Computed values

- *CH3OH → *CH3O + *H over Ir(100): optB88-vdW//rev-vdW-DF2 (remark: the same calculation in rev-vdW-DF2 missed its lab check) forward activation barrier from the adsorbed reactant 0.54 eV, E_TS − E(gas-phase reactant) -0.24 eV
- reaction AlH3(N(CH3)3)* → AlH3* + N(CH3)3* on Rh(111) precovered with 1.3 hfac per nm², 1.57 nm² cell, hfac: hexafluoroacetylacetonate: r2SCAN+rVV10//rev-vdW-DF2 (remark: the same calculation in rev-vdW-DF2 missed its lab check on clean surfaces' barriers; it may split as it lands; only an estimate, as no saddle converged; the slab's lower magnetic state isn't used) forward activation barrier from the adsorbed reactant 2.93 eV
- elementary step Ru(CH2CHCHCH2)(CO)3* → Ru(CH2CHCHCH)(CO)3* + H* on H-covered Ru(0001) with 10.1 preadsorbed H atoms per nm², cell cross-section 1.59 nm^2: optB88-vdW//rev-vdW-DF2 (remark: the same calculation in rev-vdW-DF2 missed its lab check on clean surfaces' barriers; a ligand is bound by another atom than usual; the search may have missed a lower arrangement of the layer) forward activation barrier from the adsorbed reactant 0.67 eV
- MoO2(ads) → MoO(ads) + O(ads) on Mo(110) at a C precoverage of 7.1 nm⁻², cell cross-section 1.12 nm^2: optB88-vdW//rev-vdW-DF2 (remark: the same calculation in rev-vdW-DF2 missed its lab check on clean surfaces' barriers; the surface itself rearranges; the layer has a lower arrangement that the search missed; the search may have missed a lower arrangement of the layer; may include a further rebuilding of the surface) forward activation barrier from the adsorbed reactant 1.33 eV